{"formula": "Bi2Te3", "sg": "No. 11", "experiment": "Bi2Te3 (R-3m): band gap 0.15 eV (300 K)", "xc": "optPBE-vdW", "computed band gap [eV]": 0.92}
{"formula": "V4W4Sn", "sg": "No. 44", "xc": "DFT (r2SCAN)", "density of states within about 0.2 eV of the Fermi level [states/eV per atom]": 0.928}
{"formula": "PdAuAl2", "sg": "No. 12", "xc": "DFT (r2SCAN)", "shortest distance from Au to another atom [Å]": 2.592}
{"formula": "MnTiF6", "sg": "No. 225", "xc": "LDA+U", "computed band gap [eV]": 2.60}
{"formula": "NbS2", "sg": "No. 205", "xc": "optPBE-vdW", "density of states within about 0.4 eV of the Fermi level [states/eV per atom]": 1.030, "energy relative to the P63/mmc structure [meV/atom]": 389.9}
{"formula": "C6H15Cl3CuN2O", "sg": "Pna21", "case": "at 1 GPa", "xc": "rVV10", "lowest optical phonon at the zone centre (negative if imaginary) [cm⁻¹]": 34.77}
{"formula": "TaTiW2", "sg": "No. 225", "xc": "DFT (PBEsol)", "bulk modulus [GPa]": 234}
{"formula": "AgSn", "sg": "P6/mmm", "xc": "SCAN+rVV10", "remark": "doubtful: it includes the strain energy of another functional's geometry", "formation energy [eV/atom]": 0.16}
{"formula": "Na3BrI2", "sg": "No. 9", "case": "P1 ordering, 56% unlike pairs", "xc": "PBEsol+D3(BJ)", "remark": "doubtful", "hole mass (harmonic mean over directions) [m_e]": 2.041}
{"formula": "MnFe4Pt4Ni", "sg": "No. 99", "xc": "DFT (PBEsol)", "net magnetic moment [μB/atom]": 1.69}
{"formula": "AlW5", "sg": "C2/m", "xc": "EAM (force field)", "lowest optical phonon at the zone centre (negative if imaginary) [cm⁻¹]": 115.5}
{"formula": "V5Ga2C3", "sg": "No. 166", "xc": "SG4", "volume [Å³/atom]": 11.0}